Crystal & Space group & System & Theory & Remark & Result \\
\hline
scheelite-type BaMoO4 & I41/a & Cl on O's site, in the growth that favours it most & r2SCAN with HSE06 band edges & - & defect formation energy at mid-gap 1.11 eV \\
(011) NaGe$_3$P$_3$ surface & Pmc2$_1$, No. 26 & outermost layer Ge, subsurface Na, from the bulk band edges & DFT-HSE06 & - & electron affinity χ 3.01 eV \\
(010) C$_4$H$_3$KN$_2$O$_4$ surface & C2/c, No. 15 & outermost layer O, subsurface C, from the bulk band edges & DFT-HSE06 & - & electron affinity χ 2.63 eV \\
Mg$_4$Nb$_2$O$_9$ & P$\bar{3}$c1, No. 165 & magnesium vacancy, site 4d at 1/3 2/3 0.02 & r2SCAN with HSE06 band edges & - & (2+/1+) CTL above the VBM 0.70 eV; (2+/1+) CTL below the CBM 4.57 eV; (1-/2-) CTL above the VBM 1.47 eV; (1-/2-) CTL below the CBM 3.80 eV \\
monoclinic Cu$_6$Sn$_5$ & - & Al in dilute solid solution & DFT-r2SCAN & it replaces Sn & ΔH$_{sol}$ at saturation 0.53 eV; solute misfit volume -8.3 Å³ per solute atom \\
Ca$_4$P$_6$O$_{19}$ & P$\bar{1}$, No. 2 & calcium-site sodium, site 2i at 0.19 0.01 0.63 & r2SCAN with HSE06 band edges & further charges may be stable & luminescence band width at room temperature for capture of an electron by the defect with charge 0 0.98 eV \\
CaMg$_3$GeN$_4$ & Cm, No. 8 & germanium-on-magnesium antisite, site 2a at 0.34 0 0.54 & r2SCAN with HSE06 band edges & - & number of unpaired electrons (q = +2) 0.00; number of unpaired electrons (q = +1) 1; number of unpaired electrons (q = 0) 0.00 \\
diamond-cubic Ge & Fd$\bar{3}$m, No. 227 & interstitial lithium atom complexed with substitutional silicon & DFT-HSE06 & - & binding energy of the complex (positive = bound) for p-type limit, E$_F$ = E$_v$ -0.02 eV; binding energy of the complex (positive = bound) for E$_F$ = E$_v$ + E$_g$/2 -0.02 eV; binding energy of the complex (positive = bound) for n-type limit, E$_F$ = E$_c$ -0.02 eV; binding energy of the complex (positive = bound) for neutral pair from neutral constituents -0.02 eV \\
Ba2MgUO6 & Fm-3m & (110) surface, ending in half a plane of O over Ba2MgUO2, from the bulk band edges & DFT-r2SCAN & - & E$_{vac}$ − E$_{VBM}$ 6.25 eV \\
(010) Y$_5$Ir$_2$In$_4$ surface & Pbam, No. 55 & outermost layer In, subsurface Y & DFT-r2SCAN & - & E$_{vac}$ − E$_F$ 3.59 eV \\
low quartz (SiO$_2$) & - & silicon-site magnesium & DFT-HSE06 & the host may rearrange around Mg_Si(0) & (0/1-) CTL above the VBM 2.14 eV; (0/1-) CTL below the CBM 5.65 eV \\
Ca$_2$Al$_2$Hf$_2$O$_9$ & Pbcn, No. 60 & aluminum-site silicon & r2SCAN with HSE06 band edges & - & 0–0 transition energy for hole capture starting from charge state 0 5.74 eV; Franck–Condon shift for hole capture at charge 0 1.26 eV; average phonon energy ⟨ħω⟩ for hole trapping at a defect of charge 0 66 meV; lower bound on the HR factor for hole capture at charge 0 19.1; classical hole capture barrier (q = 0) 4.00 eV; PL peak position for radiative hole capture by the 0 charge state 4.48 eV \\